Crystal & System & Method & Remark & Result \\
\hline
HF-induced splitting of InF$_2$(H$_2$O)-OIn(OH)$_2$(H$_2$O) (In$_2$O$_3$ model cluster) at its In–O bond under aqueous conditions & 3 additional explicit water molecules, 1 M etchant, pathway in which the metal first binds the incoming group & LC-ωPBE-D3(BJ)/SMD//B3LYP-D4 & this method missed its lab check; includes the metal's uptake of water; the metal may hold too few waters; forms with a further bridge, which can be much lower, were left out & G(reactant complex) − G(separated reactants) at 25 °C -74.7 kJ mol⁻¹; ΔG‡(TS1) vs. separated reactants (In–F formation, 25 °C) -36.3 kJ mol⁻¹; Gibbs energy ΔG of the post-reactive complex relative to the reactants at infinite separation (25 °C) -63.2 kJ mol⁻¹ \\
the aqueous cleavage of the Sn-N bond of SnF3-NHSn(OH)3 (a cluster model of the oxidised surface of a nitride of Sn) by HF2⁻ & 3 further explicit waters, etchant at 1 mol/L, a path on which the metal first binds the new group & LC-ωPBE-D3(BJ)/SMD//B3LYP-D4 & this method missed its lab check; includes the metal's uptake of water; the metal may hold too few waters; forms with a further bridge, which can be much lower, were left out & G(reactant complex) − G(separated reactants) at 25 °C -159.0 kJ mol⁻¹; ΔG‡(TS1) vs. separated reactants (Sn–F formation + H transfer, 25 °C) -123.7 kJ mol⁻¹; G(first intermediate) − G(separated reactants) at 25 °C (intermediate with the bond intact and a new non-water group on the metal) -202.7 kJ mol⁻¹; Gibbs energy of the second transition state relative to the separated reactants (Sn-F forms, Sn-O breaks and H transfer, 25 °C) -129.2 kJ/mol; relative free energy of the bond-intact second intermediate bearing a new non-aqua ligand on the metal (25 °C, sum of isolated reactants set to zero) -221.9 kJ mol⁻¹; Gibbs energy of the third transition state relative to the separated reactants (Sn-O forms, Sn-N breaks and H transfer, 25 °C) -105.0 kJ/mol \\
the aqueous cleavage of the Ge-Ge bond of Ge(OGeH3)2(GeH3)-GeH3 (a cluster model of germanium under its native oxide) by OH⁻ & 3 further explicit waters, etchant at 1 mol/L, associative path & ωB97M-V/C-PCM//B3LYP-D4 & this method missed its lab check & G(reactant complex) − G(separated reactants) at 25 °C 41.6 kJ mol⁻¹; ΔG‡(TS1) vs. separated reactants (Ge–O formation, 25 °C) 41.6 kJ mol⁻¹; free energy of intermediate 1 (adduct) at 25 °C with respect to the separated reactants 17.6 kJ mol⁻¹; Gibbs free energy of TS2 (Ge–Ge bond cleavage) relative to the separated reactants at 25 °C 49.9 kJ mol⁻¹; Gibbs energy of the 2nd intermediate with respect to the infinitely separated reactants at 25 °C (bond ruptured, new group attached to the centre) 41.9 kJ mol⁻¹; Gibbs free energy of TS3 (H transfer) relative to the separated reactants at 25 °C 63.8 kJ mol⁻¹ \\
the aqueous cleavage of the Si-O bond of Si(OH)3-OSi(CH3)3 (a cluster model of a silylated oxide or low-k film) by F⁻ & 3 further explicit waters, etchant at 1 mol/L, associative path & ωB97M-V/SMD//B3LYP-D4 & this method missed its lab check & G(reactant complex) − G(separated reactants) at 25 °C 13.4 kJ mol⁻¹; ΔG‡(TS1) vs. separated reactants (Si–F formation, 25 °C) 50.2 kJ mol⁻¹; ΔG$_{IM}$ relative to the sum of the isolated reactants (adduct intermediate, T = 25 °C) 36.6 kJ mol⁻¹; ΔG‡(TS2) with respect to the separated reactants for Si–O bond scission at 25 °C 75.6 kJ mol⁻¹; Gibbs energy ΔG of the post-reactive complex relative to the reactants at infinite separation (25 °C) 39.9 kJ mol⁻¹ \\
breaking of the Si-Si bond by HF in aqueous solution (SiGe modeled as the cluster Si(OH)$_3$-Si(SiH$_3$)(GeH$_3$)$_2$) & 1 M etchant, 3 more waters treated explicitly, associative channel & r2SCAN-D4/SMD//B3LYP-D4 & this method missed its lab check & G(reactant complex) − G(separated reactants) at 25 °C 7.1 kJ mol⁻¹; ΔG‡(TS1) vs. separated reactants (Si–F formation + H transfer, 25 °C) 49.2 kJ mol⁻¹; free energy of intermediate 1 (adduct) at 25 °C with respect to the separated reactants 30.8 kJ mol⁻¹; Gibbs free energy of TS2 (Si–Si bond cleavage) relative to the separated reactants at 25 °C 50.1 kJ mol⁻¹; Gibbs energy of the 2nd intermediate with respect to the infinitely separated reactants at 25 °C (bond ruptured, new group attached to the centre) 28.0 kJ mol⁻¹; Gibbs energy ΔG of the post-reactive complex relative to the reactants at infinite separation (25 °C) -92.8 kJ mol⁻¹ \\
aqueous Ge(OH)$_3$-OSiH$_3$ + HF reaction (Ge–O cleavage, SiGe oxide cluster model) & 1 M etchant, 4 more waters treated explicitly, associative channel & PBE0-D3(BJ)/SMD//B3LYP-D4 & this method missed its lab check & G(reactant complex) − G(separated reactants) at 25 °C 20.2 kJ mol⁻¹; ΔG‡(TS1) vs. separated reactants (Ge–F formation, 25 °C) 39.1 kJ mol⁻¹; free energy of intermediate 1 (adduct) at 25 °C with respect to the separated reactants 23.7 kJ mol⁻¹; ΔG‡(TS2, H transfer) measured from the separated reactants at 25 °C 27.2 kJ mol⁻¹; Gibbs free energy of the second intermediate (adduct) relative to the separated reactants at 25 °C 28.2 kJ mol⁻¹; Gibbs free energy change from the isolated reactants to transition state 3 (germanium–oxygen bond scission) at 25 °C 34.6 kJ mol⁻¹ \\
H$_3$O⁺-mediated hydrolytic cleavage of the Si–Si bond in the silicon model cluster SiHF$_2$-SiH$_3$ in aqueous acid & 1 M etchant, 3 more waters treated explicitly, associative channel & ωB97M-V/SMD//B3LYP-D4 & this method missed its lab check; probably too high, as the hydronium must stay beside the bond & G(reactant complex) − G(separated reactants) at 25 °C 34.7 kJ mol⁻¹; ΔG‡(TS1) vs. separated reactants (Si–O formation + H transfer, 25 °C) 109.3 kJ mol⁻¹; ΔG$_{IM}$ relative to the sum of the isolated reactants (adduct intermediate, T = 25 °C) 72.5 kJ mol⁻¹; G$_{rel}$(TS2) for Si-Si scission and H transfer (T = 25 °C, isolated reactants = 0) 150.7 kJ mol⁻¹; Gibbs energy ΔG of the post-reactive complex relative to the reactants at infinite separation (25 °C) -74.6 kJ mol⁻¹ \\
aqueous Ge-H bond oxidation of GeH$_3$-H by H$_2$O$_2$ (with NH$_3$) & 3 additional explicit water molecules, 1 M preassociated etchant, single-step oxidation & DLPNO-CCSD(T)/CBS//B3LYP-D4 plus ωB97M-V/SMD solvation & this method missed its lab check & G(reactant complex) − G(separated reactants) at 25 °C 25.8 kJ mol⁻¹; Gibbs energy barrier ΔG‡ from separated reactants, new Ge-O and H-O bonds, cleaved Ge-H and O-O bonds and H transfer, 25 °C 141.8 kJ mol⁻¹; Gibbs energy ΔG of the post-reactive complex relative to the reactants at infinite separation (25 °C) -344.7 kJ mol⁻¹ \\
GeH$_2$(OH)-GeH$_3$ as a germanium cluster model, Ge-Ge bond oxidized by H$_2$O$_2$(aq) with HCl(aq) & multi-step oxidation pathway, 3 extra explicit waters, 1 mol L⁻¹ pre-associated etchant & LC-ωPBE-D3(BJ)/SMD//B3LYP-D4 & this method missed its lab check & G(reactant complex) − G(separated reactants) at 25 °C 14.1 kJ mol⁻¹; free energy of intermediate 1 (adduct) at 25 °C with respect to the separated reactants 18.5 kJ mol⁻¹; ΔG‡(TS2, H transfer) measured from the separated reactants at 25 °C 25.7 kJ mol⁻¹; Gibbs free energy of the second intermediate (adduct) relative to the separated reactants at 25 °C 22.0 kJ mol⁻¹; Gibbs energy of the third transition state relative to the separated reactants (2 Ge-O bonds form, Ge-Ge breaks and O-O breaks, 25 °C) 138.6 kJ/mol; Gibbs energy ΔG of the post-reactive complex relative to the reactants at infinite separation (25 °C) -371.2 kJ mol⁻¹ \\
aqueous Si-C bond breaking with water as the reactant (Si(OH)$_3$-CH$_2$SiH$_3$ cluster for SiC or SiCO) & +6 explicit H2O, pure H2O, associative & r2SCAN-D4/SMD//B3LYP-D4 & this method missed its lab check & G(reactant complex) − G(separated reactants) at 25 °C 1.0 kJ mol⁻¹; ΔG$_{IM}$ relative to the sum of the isolated reactants (adduct intermediate, T = 25 °C) 60.4 kJ mol⁻¹; second transition-state free energy at 25 °C for silicon–carbon bond cleavage with 2 hydrogen transfers, referenced to infinitely separated reactants 158.5 kJ mol⁻¹; Gibbs energy ΔG of the post-reactive complex relative to the reactants at infinite separation (25 °C) -79.4 kJ mol⁻¹ \\
HF-induced splitting of GeH$_2$(SiH$_3$)-SiH$_3$ (SiGe model cluster) at its Ge–Si bond under aqueous conditions & 1 explicit waters beyond the reactants, c(etchant) = 1 mol/L, direct, no adduct & LC-ωPBE-D3(BJ)/SMD//B3LYP-D4 & this method missed its lab check & G(reactant complex) − G(separated reactants) at 25 °C 28.0 kJ mol⁻¹; Gibbs free energy change from the separated reactants to the bond-cleaved intermediate bearing a new group on the central atom at 25 °C 247.6 kJ mol⁻¹; ΔG‡(TS2, H transfer) measured from the separated reactants at 25 °C 254.8 kJ mol⁻¹; Gibbs energy ΔG of the post-reactive complex relative to the reactants at infinite separation (25 °C) 23.9 kJ mol⁻¹ \\
H$_3$PO$_4$-induced splitting of GaCl$_2$(H$_2$O)-SbH$_2$ (GaSb model cluster) at its Ga–Sb bond under aqueous conditions & 3 additional explicit water molecules, 1 M etchant, pathway in which the metal first binds the incoming group & PBE0-D3(BJ)/SMD//B3LYP-D4 & this method missed its lab check; includes the metal's uptake of water; the metal may hold too few waters & G(reactant complex) − G(separated reactants) at 25 °C -0.3 kJ mol⁻¹; Gibbs energy of the first transition state relative to the separated reactants (Ga-O forms, Ga-O breaks and 2 H transfers, 25 °C) 27.4 kJ/mol; G(first intermediate) − G(separated reactants) at 25 °C (intermediate with the bond intact and a new non-water group on the metal) -25.8 kJ mol⁻¹; TS2 free energy vs. free reactants (2 H transfers, 25 °C) 57.1 kJ mol⁻¹; relative free energy of the bond-intact second intermediate bearing a new non-aqua ligand on the metal (25 °C, sum of isolated reactants set to zero) 25.4 kJ mol⁻¹; Gibbs energy of the third transition state relative to the separated reactants (Ga-O forms and Ga-Sb breaks, 25 °C) 52.2 kJ/mol \\
cleavage of the Ge(OH)-Ge back bond (the Ge-Ge bond) by aqueous OH⁻ at a corner of a ten-atom Ge cluster capped with H, representing a Ge(111) face & explicit solvation by 3 extra waters, 1 molar etchant, direct channel, not via an adduct & PBE0-D3(BJ)/SMD//B3LYP-D4 & this method missed its lab check & G(reactant complex) − G(separated reactants) at 25 °C 8.6 kJ mol⁻¹; Gibbs free energy change from the separated reactants to the bond-cleaved intermediate bearing a new group on the central atom at 25 °C 61.2 kJ mol⁻¹; ΔG‡(TS2, H transfer) measured from the separated reactants at 25 °C 92.5 kJ mol⁻¹; Gibbs energy ΔG of the post-reactive complex relative to the reactants at infinite separation (25 °C) 42.1 kJ mol⁻¹ \\
aqueous-phase attack of the OH⁻ ion that cleaves the Si–N bond of Si(OH)$_3$-NHSiH$_3$ (a cluster representing silicon nitride) & without additional explicit water molecules, etchant 1 mol L⁻¹, associative route & DLPNO-CCSD(T)/CBS//B3LYP-D4 plus ωB97M-V/SMD solvation & this method missed its lab check; with so few waters the separated reactants lie too high, so the etchant seems too reactive & G(reactant complex) − G(separated reactants) at 25 °C -52.3 kJ mol⁻¹; ΔG‡(TS1) vs. separated reactants (Si–O formation, 25 °C) 7.2 kJ mol⁻¹; ΔG$_{IM}$ relative to the sum of the isolated reactants (adduct intermediate, T = 25 °C) -35.6 kJ mol⁻¹; Gibbs free energy of TS2 (Si–N bond cleavage with H transfer) relative to the separated reactants at 25 °C 18.8 kJ mol⁻¹; Gibbs energy ΔG of the post-reactive complex relative to the reactants at infinite separation (25 °C) -61.8 kJ mol⁻¹ \\
HBr-induced splitting of Al(OH)$_2$(H$_2$O)-OAl(OH)$_2$(H$_2$O) (Al$_2$O$_3$ model cluster) at its Al–O bond under aqueous conditions & 3 additional explicit water molecules, 1 M preassociated etchant, direct pathway without adduct formation & ωB97M-V/SMD//B3LYP-D4 & this method missed its lab check; includes the metal's uptake of water; the metal may hold too few waters; forms with a further bridge, which can be much lower, were left out & G(reactant complex) − G(separated reactants) at 25 °C -50.8 kJ mol⁻¹; Gibbs energy ΔG of the post-reactive complex relative to the reactants at infinite separation (25 °C) -17.5 kJ mol⁻¹ \\
H$_2$O$_2$-mediated Hf–O bond scission in the HfO$_2$ model cluster Hf(OH)$_3$-OHf(OH)$_3$ in water without cleavage of the etchant's O–O bond & 3 additional explicit water molecules, 1 M etchant, pathway in which the metal first binds the incoming group & ωB97M-V/C-PCM//B3LYP-D4 & this method missed its lab check; includes the metal's uptake of water; the metal may hold too few waters; forms with a further bridge, which can be much lower, were left out & G(reactant complex) − G(separated reactants) at 25 °C -122.3 kJ mol⁻¹; ΔG‡(TS1) vs. separated reactants (Hf–O formation, 25 °C) -113.7 kJ mol⁻¹; G(first intermediate) − G(separated reactants) at 25 °C (intermediate with the bond intact and a new non-water group on the metal) -150.4 kJ mol⁻¹; relative free energy of the bond-intact second intermediate bearing a new non-aqua ligand on the metal (25 °C, sum of isolated reactants set to zero) -166.9 kJ mol⁻¹; third-intermediate free energy relative to infinitely separated reactants (non-water ligand added to the metal, bond still intact, T = 25 °C) -157.7 kJ mol⁻¹; relative Gibbs energy of TS4 (Hf-O bond breaking, 25 °C, separated reactants set to zero) -95.3 kJ mol⁻¹ \\
HF-induced splitting of Ge(OH)$_3$-SiH$_3$ (SiGe model cluster) at its Ge–Si bond under aqueous conditions & 1 M etchant, 3 more waters treated explicitly, associative channel & LC-ωPBE-D3(BJ)/SMD//B3LYP-D4 & this method missed its lab check & G(reactant complex) − G(separated reactants) at 25 °C 17.2 kJ mol⁻¹ \\
oxidation of the Ge–H bond in the SiGe cluster model GeH$_2$(SiH$_3$)–H by H$_2$SO$_5$ in aqueous solution & 3 additional explicit water molecules, 1 M preassociated etchant, single-step oxidation & ωB97M-V/SMD//B3LYP-D4 & this method missed its lab check & G(reactant complex) − G(separated reactants) at 25 °C 29.2 kJ mol⁻¹; Gibbs energy ΔG of the post-reactive complex relative to the reactants at infinite separation (25 °C) -366.0 kJ mol⁻¹ \\
cleavage of the Si-C bond in SiF$_3$-CH$_2$Cl by aqueous OH⁻, a cluster model for as-deposited and plasma-treated low-k dielectrics & 1 M etchant, 3 more waters treated explicitly, associative channel & DLPNO-CCSD(T)/CBS//B3LYP-D4 plus ωB97M-V/SMD solvation & this method missed its lab check & G(reactant complex) − G(separated reactants) at 25 °C 33.5 kJ mol⁻¹; free energy of intermediate 1 (adduct) at 25 °C with respect to the separated reactants -67.0 kJ mol⁻¹; G(TS2) − ΣG(isolated reactants) for the Si–O bond-forming step at 25 °C -33.2 kJ mol⁻¹; Gibbs free energy of the second intermediate (adduct) relative to the separated reactants at 25 °C -35.4 kJ mol⁻¹; TS3 Gibbs energy relative to the separated reactants at 25 °C (Si-C breaks, H transfers) 67.5 kJ mol⁻¹; Gibbs energy ΔG of the post-reactive complex relative to the reactants at infinite separation (25 °C) -173.1 kJ mol⁻¹ \\
wet-etch step in which aqueous F⁻ breaks the Si-Ge bond of the SiGe cluster model SiH$_2$(GeH$_3$)-GeH$_3$ & with 1 more explicit water and 1 M etchant, adduct-forming associative path & ωB97M-V/SMD//B3LYP-D4 & this method missed its lab check; with so few waters the separated reactants lie too high, so the etchant seems too reactive & G(reactant complex) − G(separated reactants) at 25 °C 27.8 kJ mol⁻¹; ΔG‡(TS1) vs. separated reactants (Si–F formation, 25 °C) 29.1 kJ mol⁻¹; free energy of intermediate 1 (adduct) at 25 °C with respect to the separated reactants 4.2 kJ mol⁻¹; Gibbs energy of the 2nd intermediate with respect to the infinitely separated reactants at 25 °C (bond ruptured, new group attached to the centre) 22.2 kJ mol⁻¹; Gibbs free energy of intermediate 3 (bond cleaved, new group on the central atom) relative to the separated reactants at 25 °C 24.7 kJ mol⁻¹; Gibbs free energy of the fourth transition state (H transfer) relative to the separated reactants at 25 °C 39.8 kJ mol⁻¹ \\
the aqueous cleavage of the Si-Cl bond of Si(SiH3)3-Cl (a cluster model of silicon after a halogen's etch) by OH⁻ & 6 further explicit waters, etchant at 1 mol/L, direct path with no adduct & r2SCAN-D4/SMD//B3LYP-D4 & this method missed its lab check & G(reactant complex) − G(separated reactants) at 25 °C 27.5 kJ mol⁻¹; Gibbs energy ΔG of the post-reactive complex relative to the reactants at infinite separation (25 °C) -76.9 kJ mol⁻¹ \\
Ge(OH)$_3$-GeH$_3$ germanium cluster model with its Ge-Ge bond oxidized by H$_2$O$_2$ and F⁻ in aqueous solution & multi-step oxidation pathway, 3 extra explicit waters, 1 mol L⁻¹ pre-associated etchant & PBE0-D3(BJ)/SMD//B3LYP-D4 & this method missed its lab check & G(reactant complex) − G(separated reactants) at 25 °C 7.1 kJ mol⁻¹; ΔG‡(TS1) vs. separated reactants (Ge–O formation + H transfer, 25 °C) 50.5 kJ mol⁻¹; ΔG$_{IM}$ relative to the sum of the isolated reactants (adduct intermediate, T = 25 °C) 49.4 kJ mol⁻¹; Gibbs free energy of TS2 (Ge–O bond formation, Ge–Ge and O–O bond cleavage, 2 H transfers) relative to the separated reactants at 25 °C 98.9 kJ mol⁻¹; Gibbs energy ΔG of the post-reactive complex relative to the reactants at infinite separation (25 °C) -343.1 kJ mol⁻¹ \\
H$_3$PO$_4$-induced splitting of MoO$_2$(OH)-OMoO$_2$OH (MoO$_3$ model cluster) at its Mo–O bond under aqueous conditions & no added explicit water, 1 mol L⁻¹ etchant, pathway initiated by coordination of the incoming group at the metal & LC-ωPBE-D3(BJ)/SMD//B3LYP-D4 & this method missed its lab check; includes the metal's uptake of water; the metal may hold too few waters; forms with a further bridge, which can be much lower, were left out & G(reactant complex) − G(separated reactants) at 25 °C -1.9 kJ mol⁻¹; ΔG‡(TS1) vs. separated reactants (Mo–O formation, 25 °C) 7.1 kJ mol⁻¹; G(first intermediate) − G(separated reactants) at 25 °C (intermediate with the bond intact and a new non-water group on the metal) -12.8 kJ mol⁻¹; ΔG‡(TS2, H transfer) measured from the separated reactants at 25 °C 19.6 kJ mol⁻¹; relative free energy of the bond-intact second intermediate bearing a new non-aqua ligand on the metal (25 °C, sum of isolated reactants set to zero) 16.6 kJ mol⁻¹; Gibbs free energy change from the isolated reactants to transition state 3 (molybdenum–oxygen bond scission) at 25 °C 23.7 kJ mol⁻¹ \\
cleavage by aqueous H$_3$PO$_4$ of the Sn–N bond in a Sn(OH)$_3$-NHSn(OH)$_3$ cluster modeling the oxidized surface of tin nitride & 3 additional explicit water molecules, 1 M etchant, pathway in which the metal first binds the incoming group & PBE0-D3(BJ)/SMD//B3LYP-D4 & this method missed its lab check; includes the metal's uptake of water; the metal may hold too few waters; forms with a further bridge, which can be much lower, were left out & G(reactant complex) − G(separated reactants) at 25 °C -102.8 kJ mol⁻¹; ΔG‡(TS1) vs. separated reactants (Sn–O formation + H transfer, 25 °C) -91.4 kJ mol⁻¹; Gibbs energy ΔG of the post-reactive complex relative to the reactants at infinite separation (25 °C) -135.2 kJ mol⁻¹ \\